Simulation summary

Task: estimate the LAK on r2SCAN geometries result for a Ga atom (bonded to 4 O; 3.61 Å from the defect) at an O vacancy (charge 0; the missing O was bonded to 1 Ga and 2 Zn; nearest metals Ga at 1.5 Å, Zn at 1.6 Å, Zn at 2.5 Å, Ga at 3.2 Å and Ga at 3.5 Å) in amorphous Ga-Zn oxide (Ga:Zn = 5:1) (remark: such values missed their lab check; a learned potential made the glass; the sign means little, as η is near 1).
Answer: nuclear quadrupole coupling constant C_Q of ⁷¹Ga 14.4 MHz